Calculated properties

[LDA against the same mixture] Li₁₀Cu₂BN₅ in R3̄m, compare: mixture: LDA energy relative to the mixture of competing phases = 43 meV atom⁻¹
[r²SCAN] Nb₄Co₈Al₃Si in P4/mmm: formation enthalpy = -0.45 eV atom⁻¹
[r²SCAN] HfZr₂MoAl₃ in P6̄m2: total magnetic moment per atom = 0.00 μB/atom
[r²SCAN] HfTaIr4B4 in P1: atomic volume = 11.7 Å³ per atom
[r2SCAN+U] MnFeSiO₄ in Ima2: calculated direct band gap = 2.73 eV
[r²SCAN] Cu3S2 in Im-3: density = 5.47 g/cm3, formation energy with respect to competing phases = 194 meV atom⁻¹, cohesive energy (E_coh) = 3.59 eV atom⁻¹, N(EF) = 0.83 per eV per atom
[LDA] Be₃Al₂Si₅C₈ in P3m1: calculated direct band gap = 1.77 eV
[r²SCAN] LaMgSn in Pnma, no spin: formation enthalpy = -0.69 eV atom⁻¹
[r²SCAN] LiMn₅Sn₂ in P4/mmm: density = 6.36 g/cm3, formation energy with respect to competing phases = 22 meV atom⁻¹, cohesive energy (E_coh) = 3.13 eV atom⁻¹, N(EF) = 0.50 per eV per atom
[r2SCANh] LuTaO4 in Pnna: calculated direct band gap = 5.71 eV, bandgap calculated with spin–orbit coupling (SOC) = 5.63 eV, density = 9.90 g/cm3, formation energy with respect to competing phases = 6 meV atom⁻¹ [experiment: LuTaO4 (phase not stated): density 9.75 g/cm³]
[GGA-PBE] Hf₄In₃ in P6/mmm: density = 11.45 g/cm3, formation energy with respect to competing phases = 36 meV atom⁻¹, cohesive energy (E_coh) = 4.77 eV atom⁻¹, N(EF) = 0.32 per eV per atom
[r2SCAN+rVV10] AcPtSb in F4̄3m: formation enthalpy = -1.15 eV atom⁻¹